Simulation summary

RPBE//r²SCAN+rVV10 gives the reaction O-Mn(iPr-amd)* + NH3 → O-Mn(NH2)* + HiPr-amd (co-reactant's ligand exchange; following O-H* + Mn(iPr-amd)2 → O-Mn(iPr-amd)* + HiPr-amd; the grafted Mn is bonded to one O and one OH of the surface; iPr-amd = N,N'-diisopropylacetamidinato) on α-cristobalite SiO₂(101) surface with a single-silanol density of 4.9 nm⁻² (surface cell area 1.63 nm²) (remark: not checked against measurements; other bonds change too) an E(separated products) − E(separated reactants) of -0.80 eV.